Calculated properties

We ran PW6B95-D3(BJ)//ωB97X-D3(BJ) on the reactant-side complex (gas-phase protolysis, BBr3 + CH3CH(CH3)OH → BBr2OCH(CH3)2 + HBr) (spin multiplicity 1) (remark: not checked against measurements) and found that its enthalpy minus the summed enthalpies of the isolated reactants, all at 298 K is -61.5 kJ mol⁻¹. When an O vacancy near the interface of orthorhombic HfO2(100) on amorphous SiO2 (1.8 Å into the orthorhombic HfO2 from interface 1, at a site bonded to 3 Hf) is calculated with HSE06 (remark: one site in one model), the net spin moment, q = +1 is 1 μ_B, the d_min(Hf–Hf) across the vacancy, q = +1 is 3.56 angstrom and the maximum on-site spin moment from Hirshfeld partitioning, on Hf, charge state +1 is 0.29 μ_B. When polar o-Hf0.75Zr0.25O2 with 3.12% of the cations replaced by Ca and 1.56% of the O sites left vacant as compensation (zero stress, one Hf23Zr8CaO63 special quasirandom structure (SQS)) is calculated with r²SCAN+rVV10, the effective coordination number of Ca is 5.9, the average bond length of Ca is 2.295 angstrom, the effective coordination number of Hf is 6.7, the average bond length of Hf is 2.131 angstrom, the effective coordination number of Zr is 6.6 and the average bond length of Zr is 2.135 angstrom. We ran r²SCAN on HSE06 geometries on N_P-V_Ga in zinc-blende GaP (F-43m) (charge -1, spin 1, about C3v symmetry, nucleus: Ga with 4 P at 2.34 to 2.37 Å, 2.34 Å from the atom with the most spin, mean of 3 alike) and found that its local spin population from Voronoi analysis is 0.004 electrons. When cubic SrTiO3 (Pm-3m) with Cl on 1.23% of the O sites (6.2×10²⁰ cm⁻³) (periodic array of neutral dopants, at the undoped r2SCAN lattice, no spin-orbit coupling) is calculated with TASK on r²SCAN geometries (remark: not checked against measurements; forms that distort the whole host were lower), the EF − E_CBM of the pure host at equal electron concentration with a homogeneous compensating background charge is 0.103 eV. We ran r²SCAN on HSE06 geometries on Ga on Sn's site next to a vacancy of O in rutile SnO2 (P42/mnm) (charge +2, spin 1/2, about Cs symmetry, nucleus: O with 1 Ga at 1.96 Å and 2 Sn at 2.11 Å, 2.74 Å from the atom with the most spin, mean of 2 alike) and found that its e²qQ/h for ¹⁷O is 5.88 MHz and its local spin population from Voronoi analysis is 0.052 electrons. We ran r²SCAN on r²SCAN+rVV10 geometries on a surface O atom (bonded to H and Zn; accepting an H bond from O; 0.7 Å above the adsorbate-free surface's top heavy atom) beside reacted H2O2 (split into HO2 (on Zn) and H (on O)) on hydroxylated wurtzite ZnO(0001), with 5.6 bridging OH per nm² (coverage 0.92 per nm²) (remark: the slab has an unscreened polarization field; other products may be lower) and found that its initial-state Bader charge of O (no core hole) is -1.26 e and its QTAIM charge of O in the presence of the core hole, including the hole's charge is -0.78 e. We ran r²SCAN on Ta occupying Si sites at the (211) twin boundary of C11b WSi2 (lowest-energy site, one solute atom per 0.85 nm²) and found that its nearest Si neighbour distance from the Ta solute is 2.63 angstrom, its nearest W neighbour distance from the Ta solute is 2.70 angstrom, its Ta solute charge from Bader analysis is 1.08 e, its μ_Hirshfeld(Ta solute) is 0.00 μ_B and its Ta solute Voronoi volume is 15.7 Å^3. We ran HSE06 on Zr_Si-H_i in alpha-quartz O2Si (net spin moment: 1 μB for charge 0, 0 μB for charge -1, metastable defect configuration for charge 0) (remark: one charge is never the lowest (negative U); such energies were too low in their lab check) and found that its classical (Franck-Condon) emission energy for radiative electron capture at charge 0 is 0.74 eV, its vertical absorption energy for exciting an electron from the defect at charge -1 to the conduction band is 5.98 eV, its photon energy of vertical emission on hole capture at charge -1, if radiative is 1.84 eV and its vertical photoionization energy for hole emission from charge state 0 is 7.08 eV. When the reaction Zr(C2H5)CpCl2* → ZrCpCl2* + C2H5* on Al-terminated D023-ZrAl3(110) is calculated with harmonic transition-state theory on rev-vdW-DF2 (remark: this method missed its lab check on barriers; a bond is so stretched that an adsorbate may be little more than its pieces), the lg(k_fwd/s⁻¹) at 200 °C is 12.4, the lg(k_fwd/s⁻¹) at 300 °C is 12.4 and the lg(k_fwd/s⁻¹) at 400 °C is 12.5. We ran harmonic transition-state theory on optB88-vdW//rev-vdW-DF2 on the reaction MoH2Cp2* → MoHCp2* + H* on Si-terminated tetragonal MoSi2(112) precovered with 3.6 N(CH3)2 per nm² (A = 1.65 nm²) (remark: the same calculation in rev-vdW-DF2 missed its lab check on clean surfaces' barriers; may be too fast, as any rise to the separated fragments isn't counted) and found that its lg(k_fwd/s⁻¹) at 200 °C is 4.1, its lg(k_fwd/s⁻¹) at 300 °C is 5.6 and its lg(k_fwd/s⁻¹) at 400 °C is 6.7. We ran ωB97M-V/SMD//B3LYP-D4 on the second intermediate along the aqueous Br2 oxidation pathway of the In-Sb bond in In(OH)2(H2O)-SbH2, a model cluster for InSb (3 further explicit waters, etchant at 1 mol/L, multistep oxidation; at this point: with the bond whole and no new group other than water on the metal after the oxidant has split) and found that its WBI of the In–Sb bond to the leaving group is 0.36, its IAO partial charge of the central In is 1.49 e and its IAO partial charge of the leaving antimony atom is 0.78 e. When Cu in place of Ni at the NiAl(110)/Ta(110) (bcc) coincidence interface (areal solute density 1/0.70 nm⁻², commensurate 2:3 surface cells, θ = 0°, ε(Ta) = 0.1%, 0.1%) is calculated with RPBE (remark: the same calculation in r2SCAN missed its lab check; an idealized interface, with no sites tried inside the Ta; the conductor would break within itself first), the change in ideal work of separation per segregant atom, Rice-Wang thermodynamic model, segregant on the NiAl fracture surface (negative if embrittling) is -0.28 eV. We ran RPBE//rev-vdW-DF2 on the reaction Ir(C2H4)(Cp)* → Ir(C2H4)* + (Cp)* on Ir(100) (remark: an adsorbate's ring lies on the surface, and has nearly left its metal) and found that its forward activation barrier from the adsorbed reactant is 0.55 eV. We ran harmonic transition-state theory on rev-vdW-DF2 on the elementary step SiH3Cl* → SiH2Cl* + H* on the Si termination of Mo3Si(110) at 17.7 nm⁻² F precoverage (A = 1.35 nm²) (remark: this method missed its lab check on clean surfaces' barriers; the surface itself rearranges; the layer rearranges into a higher form than its reference, and a lower one may exist) and found that its lg(k_fwd/s⁻¹) at 200 °C is -21.3, its lg(k_fwd/s⁻¹) at 300 °C is -15.7, its lg(k_fwd/s⁻¹) at 400 °C is -11.7, its log10 of the backward rate constant in site⁻¹ s⁻¹ at 300 °C and unit coverages is 1.4 and its log10 of the reactive sticking coefficient at 300 °C, neglecting site blocking by the layer is -28.6. When Cr on Ga's site in zinc-blende GaAs (F-43m) (neutral, 3 unpaired electrons, 1e20 defects/cm³) is calculated with PBEsol (partly with r²SCAN force constants) + T-matrix and Boltzmann transport (remark: the same calculation in r2SCAN missed its lab check; leaves out scattering by the defect's spin or reorientation; rough, as its electronic state depends on the k-points), the lattice thermal conductivity at room temperature with defect scattering from the mass difference only is 35.0 W/m·K and the LTC at room temperature with the defect modelled solely by changes in interatomic force constants is 14.9 W/m·K. We ran rev-vdW-DF2 on Cu(CH3N(CH3)CH2C(CH3)O) adsorbed on Al/Cu-terminated η2-CuAl(001) (axes b < c < a) and found that its minimum Cu-Cu bond length between adsorbate and surface is 2.40 angstrom, its minimum adsorbate–surface Cu–Al distance is 2.45 angstrom, its minimum adsorbate–surface C–Al distance is 2.15 angstrom, its minimum adsorbate–surface O–Al distance is 1.77 angstrom, its longest C-C bond length in the adsorbate is 1.54 angstrom and its intramolecular C–O bond length of the adsorbed species is 1.42 angstrom. When the etch step (*Ge)2GeBr2 → the surface without it + GeBr2(g) (GeBr2 leaving; once the site has reacted with 1 Br2) on Br-terminated Ge(100)-(2×1) (one Br per dimer atom) (in-plane cell area of 1.28 nm²) is calculated with r²SCAN+rVV10 (remark: this method missed its lab check on barriers; a lower path may exist; includes the strain of a crowded layer; one ligand starts as a bridge to another atom; other bonds change too), the Ea is 0.67 eV, the ΔE‡_rev (adsorbed products → TS) is 0.56 eV and the ΔE_overall (maximum of later-state minus earlier-state energy, incl. desorption) is 0.67 eV. We ran HSE06 on r²SCAN geometries on an O atom (bonded to 3 Zn at 1.91 to 1.95 Å) in amorphous Ga-Zn oxide (Ga:Zn = 1:2) (defect-free, quenched sample 4) (remark: such values missed their lab check; a learned potential made the glass) and found that its ¹⁷O quadrupolar coupling constant C_Q is 2.67 MHz. When an ordered monolayer of the thiol C4H10S (R-SH → RS* + H*, R = butyl, H* on a surface anion) on bare RuO2(110) surface (3.4 molecules/nm², 2 per cell) is calculated with rev-vdW-DF2 (remark: not checked against measurements; r2SCAN+rVV10's magnetism here may be an artefact; without spin, though the layer may be magnetic), the reaction energy per molecule relative to the uncoated surface and gas-phase molecules (negative = favorable) is -2.33 eV and the areal reaction energy ΔE/A (uncoated surface and gas as reference, ΔE < 0 favorable) is -7.9 eV/nm². When a Ga atom (bonded to 5 O; to 4 O without the defect; 3.71 Å from the defect) at an O vacancy with one H 4.1 Å away (charge +1; as H on metal; the missing O was bonded to 2 Ga and 1 Zn; the metals nearest to the vacant site are Zn at 2.0 Å, Ga at 2.5 Å, Ga at 3.3 Å, In at 3.6 Å and In at 3.7 Å) in amorphous InGaZnO4 of low density (4.75 g/cm³) is calculated with r²SCAN (remark: such values missed their lab check; a learned potential made the glass; includes a lasting rearrangement of the glass; the sign means little, as η is near 1), the NQCC C_Q for Ga-71 is -20.8 MHz and the quadrupolar asymmetry parameter ηQ is 0.95. When Pt on Si's site next to Se on Si's site in diamond cubic Si (Fd-3m) (charge +1, spin 1/2, about C1 symmetry, nucleus: Si with 1 Pt at 2.32 Å and 3 Si at 2.33 to 2.41 Å, 2.32 Å from the atom with the most spin) is calculated with DD-PBE0 on HSE06 geometries (remark: sensitive to the k-mesh), the local spin population from Voronoi analysis is 0.092 electrons. When the reaction Zn-O + NH3 → Zn-NH2 + H-O of one molecule with one Zn-O bond in a-Zn2SiO4 (at one 2.01 Å bond picked for a low transition state and for a low product, with the attacked Zn bonded to 4 O, and the leaving O to 1 Si and 2 Zn at angles of 94° and 143° to the bond, at the transition state) is calculated with r²SCAN+rVV10 (remark: a learned potential made the glass; other bonds change too; leaves out any barrier to the bond's final parting), the imaginary-mode wavenumber with the rest of the host held rigid is 18 1/cm, the Zn···O separation of the attacked centre and the leaving atom is 2.48 angstrom, the distance between the attacked Zn and the N of the molecule is 2.17 angstrom, the N(molecule)–H(transferred) distance is 1.54 angstrom and the r(leaving O···transferred H) is 1.07 angstrom. We ran DD-PBE0 on HSE06 geometries on In_Ga-Mn_Ga in α-GaN (charge +2, spin 1, about C1 symmetry, nucleus: Ga with 4 N at 1.92 to 2.05 Å, 3.21 Å from the atom with the most spin) and found that its nuclear quadrupole coupling constant (NQCC) of gallium-69 is 31.5 MHz and its local spin population from Voronoi analysis is 0.008 electrons.